Within PBEsol, CaY8 in I4/mmm is found to have a density of states within about 0.4 eV of the Fermi energy of 1.558 states/eV per atom.
Within HSE06, Nb substituting for W in Hf2W2C3Si in P63/mmc (25% Nb) is found to have a density of states within about 0.4 eV of the Fermi energy of 0.273 states/eV per atom.